A neutral silicon vacancy defect in WGeSi (space group C2/m, #12) (pure-element reservoirs, 36-atom supercell) was studied in PET-OMAD-S (machine-learned potential), where its defect formation enthalpy ΔHf equals 2.16 eV.
Within DFT-r2SCAN, a neutral niobium vacancy defect in δ-niobium dihydride (24-atom simulation cell, Nb-rich chemical potentials) (remark: doubtful: it includes the strain energy of another functional's geometry) is found to have a defect formation enthalpy ΔHf of 1.52 eV.
A neutral S-on-Te antisite (site 3 of 3) in Ga4Te3S (space group P3m1) (under -2% of biaxial strain in the (0001) plane, 32-atom cell, from the pure elements) was studied in PET-OMAD-S+D3(BJ) (machine-learned potential), where its defect formation enthalpy ΔHf equals -0.85 eV.
Within RPBE, the neutral hydrogen interstitial in NaLiC2 (space group C2, #5) (pure-element reservoirs, 24-atom supercell) (remark: doubtful: it includes the strain energy of another functional's geometry) is found to have a defect formation enthalpy ΔHf of 2.09 eV.
Within MACE-MPA-0+D3(BJ) (machine-learned potential), neutral cadmium on the tin site (site 2 of 2) in MgCdSn2O6 (space group R3, #146) (pure-element reservoirs, 40-atom supercell) is found to have a defect formation enthalpy ΔHf of 4.71 eV.
A neutral P vacancy (next to 4 In) in AlIn5P2As3Sb (space group P1) (36-atom cell, from the pure elements) was studied in DFT-r2SCAN (remark: doubtful), where its defect formation enthalpy ΔHf equals 2.57 eV.
The neutral nitrogen interstitial in AlB2-type niobium diboride (space group P6/mmm, #191) (24-atom simulation cell, Nb-rich chemical potentials) was studied in BLYP (remark: doubtful: it includes the strain energy of another functional's geometry), where its defect formation enthalpy ΔHf equals 4.70 eV.
Within DFT-PBEsol, a neutral iodine vacancy defect in Ca2NI (space group R-3m, #166) (pure-element reservoirs, 28-atom supercell) is found to have a defect formation enthalpy ΔHf of 3.21 eV.